Calculated properties

At the HSE level, CaRu4P12 in Im-3 shows a theoretical band gap of 0.0 eV.
At the HSE level, orthorhombic NpAuKSe3 in Cmcm, orthorhombic shows a theoretical band gap of 1.4 eV.
According to HSE, orthorhombic RbCs2OCl in Cmcm, orthorhombic has a theoretical band gap of 2.5 eV.
At the HSE level, CdGeO3 ilmenite in R-3 shows a theoretical band gap of 3.4 eV.
According to GW (G₀W₀@r2SCAN), rhombohedral CoMgF6 in R-3, rhombohedral has a theoretical band gap of 3.3 eV.
According to HSE, orthorhombic CrZnCa2N4 in Pmn21, orthorhombic has a theoretical band gap of 2.0 eV.
According to HSE, cubic BiBaF7 in Pa-3, cubic has a theoretical band gap of 4.3 eV.
According to r2SCAN+rVV10, monoclinic V2NiSe6 in C2/m, monoclinic has a theoretical band gap of 0.0 eV.
At the r2SCAN+rVV10 level, monoclinic Ag3Br2Cl3 in Cm, monoclinic shows a theoretical band gap of 0.1 eV.
At the GW (G₀W₀@r2SCAN) level, monoclinic Ca3Si2O7 in P21/c, monoclinic shows a theoretical band gap of 7.4 eV.
According to HSE, monoclinic C4O2SCl4 in C2/c, monoclinic has a theoretical band gap of 3.0 eV.
According to HSE, C16H18ClN3O in P-1 has a theoretical band gap of 3.2 eV.